First-principles data

With PBEsol, we obtain for a Zn-for-B substitution (site 1 of 2) in InAl3B2As6 (#1) (1 in 8) (remark: doubtful) an energy of substitution of -1.9 eV. With PBEsol, we obtain for Li substituting for Ni (site 2 of 2) in FeCoNiB3 (Cm) (1 in 6) an energy of substitution of 0.9 eV. With HSE06, we obtain for a Hg-for-Ga substitution in wurtzite gallium arsenide (#186) (1 in 18) (remark: doubtful: it includes the strain energy of another functional's geometry) an energy of substitution of 2.0 eV. Calculations on a P-for-N substitution in CaSnN2 (#122) (1 in 16) with rSCAN (remark: doubtful: it includes the strain energy of another functional's geometry) yield an energy of substitution of 0.5 eV. Calculations on a P-for-N substitution (next to 3 Al and 1 Sc) in ScGaAlN3 (#186) (1 in 18) with PBEsol yield an energy of substitution of 1.7 eV. With r²SCAN, we obtain for P substituting for O (4-fold site) in orthorhombic LaTiO3 (Pnma) (1 in 24) an energy of substitution of 5.3 eV. Calculations on a Cr-for-Mn substitution in θ-manganese mononitride (#139) (1 in 16) with MACE-MPA-0 (machine-learned potential) (remark: doubtful) yield an energy of substitution of 0.0 eV. With PET-OMat-S (machine-learned potential), we obtain for a W-for-Nb substitution in niobium diarsenide (#12) (1 in 16) an energy of substitution of 1.2 eV. With HSE06, we obtain for a Ge-for-O substitution (site 1 of 4) in CaGa4O7 (#15) (1 in 14) an energy of substitution of 7.0 eV. With r²SCAN+D3(BJ), we obtain for a Se-for-I substitution in a sheet of RhClI2 (1 in 16) (remark: doubtful: it includes the strain energy of another functional's geometry) an energy of substitution of 0.8 eV. With HSE06, we obtain for a Mg-for-Si substitution in AlB2-type yttrium disilicide (1 in 16) an energy of substitution of -0.1 eV. With r²SCAN, we obtain for Cd substituting for Ag in Ba2AgZn4Al3 (P-4m2) (1 in 4) an energy of substitution of 0.0 eV. Calculations on an I-for-Te substitution (site 3 of 3) in Ag3VTe4 (#31) (1 in 16) with PET-OMat-S (machine-learned potential) yield an energy of substitution of -0.3 eV. Calculations on a Nb-for-Cd substitution in stannite copper cadmium tin sulfide (1 in 4) with PET-OMat-S (machine-learned potential) yield an energy of substitution of 0.4 eV. With HSE06, we obtain for Au substituting for Co (next to 10 Co and 2 Cu) in Co6Cu (C2/m) (1 in 30) (remark: doubtful: it includes the strain energy of another functional's geometry) an energy of substitution of 0.6 eV. With r²SCAN, we obtain for Si substituting for Sn (next to 3 Au and 1 Sb) in Au2Sn2Sb (Cmc21) (1 in 12) an energy of substitution of 0.4 eV.